Calculated properties

* V7Ru5 [Cmmm], (010) surface, 18.9 Å film: r2SCAN surface energy γ 2.59 J m-2
* MnGa2O4 [C2/m], (010) surface, 7.5 Å film: r2SCAN (remark: not the ground state) ionization potential 4.64 eV
* La2ScAlO6 [R3]: HSE06 theoretical largest energy gap near the Fermi level 5.741 eV, theoretical highest occupied to lowest unoccupied eigenvalue gap 5.741 eV
* Ge₂As₂Te₅ [P3̄m1], tin atom occupying a germanium lattice site (SnGe), 1 out of 8: HSEsol theoretical largest energy gap near the Fermi level 0.465 eV, theoretical highest occupied to lowest unoccupied eigenvalue gap 0.465 eV
* TiTaWAl [P4mm], (110) surface, 9.2 Å film: r2SCAN density of electronic states g(E) within roughly 0.2 eV on either side of the Fermi level 0.699 states/eV per atom
* LaCu₂Al₃ [P6/mmm]: PBEsol density of electronic states g(E) within roughly 0.4 eV on either side of the Fermi level 0.323 states/eV per atom
* RbTlBr3 [R-3], Sn substituting for Tl (site 1 of 2), 1 in 6: r2SCAN lattice constant a 8.298 angstrom, unit-cell edge length c 19.61 angstrom, mean dopant–neighbour distance over the 6 closest atoms 2.635 angstrom, relative change in volume per atom 1.151 %
* In₆TeS₃Se₂ [P3m1], phosphorus atom occupying a sulfur lattice site (PS) (site 2 of 3), 1 out of 9: r2SCAN+D3(BJ) ΔE_sub 1.91 eV
* LiSrAs (010) [Pnma], 6.7-Å-thick slab: BEEF-vdW ionization potential 3.55 eV
* Sc₄Pt₂CuZn [R3̄m]: HSE06 theoretical band-gap energy 0.00 eV
* MgTe [Cmc21]: LDA reciprocal of the direction-averaged inverse hole effective mass 0.430 m_e, Voigt–Reuss–Hill shear modulus 12.03 GPa, aggregate Young's modulus Y (VRH) 32.76 GPa, Poisson's ratio (Hill) 0.362, longitudinal wave speed c_L in a polycrystal 3.810 km s⁻¹, aggregate shear-wave velocity V_S 1.772 km s⁻¹
* ScTiCo2 [P4/mmm], (110) surface, 8.4 Å film: PBEsol surface energy γ 1.86 J m-2
* InGaNAs [Pmm2], neutral N vacancy, 32-atom cell: LDA density of electronic states g(E) within roughly 0.4 eV on either side of the Fermi level 0.198 states/eV per atom
* La₅TlSe₃S [Cm]: r2SCAN heat of formation -1.95 eV atom⁻¹
* Zr₃TaSe₇Te [Cm], neutral native tellurium interstitial (Teᵢ), periodic cell with 36 atoms: HSEsol density of electronic states g(E) within roughly 0.4 eV on either side of the Fermi level 0.204 states/eV per atom
* In2AlAs3 [Cm], Ge substituting for Al, 1 in 5: r2SCAN lattice constant a 7.326 angstrom, lattice parameter b 12.70 angstrom, unit-cell edge length c 4.222 angstrom, mean dopant–neighbour distance over the 4 closest atoms 2.516 angstrom, relative change in volume per atom 1.272 %
* IrAuSn₄ (101) [P4/mmm], 7.5-Å-thick slab: HSE06 WF 4.30 eV
* Pt₂Ni₃ (110) [I4/mmm], 5.7-Å-thick slab: HSE06 (remark: doubtful: the cells may be in different spin or electronic states, so their differences needn't come from the stated change) WF 4.92 eV
* CoTeI [Pmmn], 2D sheet, 1 monolayer: rVV10 heat of formation -0.19 eV atom⁻¹
* Ca₂H₃Br [P3̄m1], neutral calcium vacancy (VCa), periodic cell with 54 atoms: HSE06 mean outward displacement of first-shell atoms from the defect site 0.328 angstrom
* Sr₂Ta₂O₇ (110) [C2/m], 11.2-Å-thick slab: r2SCAN+D3(BJ) surface energy γ 0.73 J m-2
* Mg₃V₂O₈ [Cmce], selenium atom occupying a magnesium lattice site (Se_Mg) (site 2 of 2), 1 out of 6: r2SCAN ΔE_sub 8.07 eV
* Hg₂Zn₂S₃Se (010) [Cm], 10.0-Å-thick slab: r2SCAN theoretical minimum direct band gap 1.605 eV
* ordered GaTe₀.₂₅S₀.₇₅ [Cm], bismuth atom occupying a tellurium lattice site (BiTe), 1 out of 4: HSE06+D3(BJ) theoretical largest energy gap near the Fermi level 0.652 eV, theoretical highest occupied to lowest unoccupied eigenvalue gap 0.000 eV